Computed values

compound; system; functional; remark; initial-state part of the O 1s shift (relative to O bonded to C in gaseous CCTBA) [eV]
clean (-111)-oriented monoclinic HfO2 surface; "O atom (bonded to C; one of 3 alike) of intact adsorbed dicobalt hexacarbonyl tert-butylacetylene, surface coverage 0.76 nm⁻²"; r²SCAN ΔSCF on r²SCAN+rVV10 geometries; "not checked against measurements; at best metastable, as a reacted form is lower"; -0.13